DFT results

We ran DFT (PBEsol) on a single aluminum adatom at the B-type step edge, with its triangular microfacet, on platinum (111) (remark: the same calculation in r2SCAN+rVV10 missed its lab check on metal adatoms) and found that its adsorption energy at the step's foot, from the free atom (negative if bound) is -6.009 eV. We ran DFT (PBEsol) on a single Sb adatom at a B step (with a triangular microfacet) of Ti(0001) (remark: not checked against measurements) and found that its adsorption energy at the step's foot, from the free atom (negative if bound) is -5.470 eV. We ran r²SCAN+rVV10 on a single Ag adatom at a type-A step edge (square microfacet) of Os(0001) (remark: this method missed its lab check on metal adatoms) and found that its adsorption energy at the step's foot, from the free atom (negative if bound) is -3.761 eV. When a lone Pt adatom at a step of Al(100) whose edge runs along a close-packed row is calculated with RPBE (remark: the same calculation in r2SCAN+rVV10 missed its lab check on metal adatoms), the adsorption energy at the step's foot, from the free atom (negative if bound) is -6.511 eV. We ran DFT (PBEsol) on a single Ir adatom at a type-A step edge (square microfacet) of Ag(111) (remark: the same calculation in r2SCAN+rVV10 missed its lab check on metal adatoms; the adatom is metastable, as it's lower once it enters or rearranges the surface) and found that its adsorption energy at the step's foot, from the free atom (negative if bound) is -5.285 eV. When a single Pt adatom at a type-A step edge (square microfacet) of Ir(111) is calculated with r²SCAN+rVV10 (remark: this method missed its lab check on metal adatoms), the adsorption energy at the step's foot, from the free atom (negative if bound) is -6.479 eV. We ran r²SCAN+rVV10 on a single Fe adatom at a type-A step edge (square microfacet) of Rh(111) (remark: this method missed its lab check on metal adatoms; the slab's magnetism may be an artefact) and found that its adsorption energy at the step's foot, from the free atom (negative if bound) is -5.277 eV.